{"compound": "V4CN", "space_group": "P-3m1", "method": "r2SCAN+rVV10", "net moment [μB/atom]": 0.00}
{"compound": "HfTa3Ni2", "space_group": "P6/mmm", "method": "r2SCAN", "net moment [μB/atom]": 0.00}
{"compound": "Er2OsIr", "space_group": "P4/mmm", "method": "r2SCAN", "remark": "4f moments left out", "net moment [μB/atom]": 0.00}
{"compound": "Sr7Sn3O2", "space_group": "Cmmm", "method": "r2SCAN", "net moment [μB/atom]": 0.00}